{"formula": "elementary step Ir(CH2CHCH2)(CO)3* → Ir(CH2CHCH2)(CO)2* + CO* on Ir(111) at an O precoverage of 7.4 nm⁻²", "case": "1.61 nm² surface supercell", "xc": "optB88-vdW//rev-vdW-DF2", "remark": "the same calculation in rev-vdW-DF2 missed its lab check on clean surfaces' barriers; a ligand is bound by another atom than usual; an adsorbed state may be short-lived", "activation energy from the adsorbed reactant [eV]": 0.05}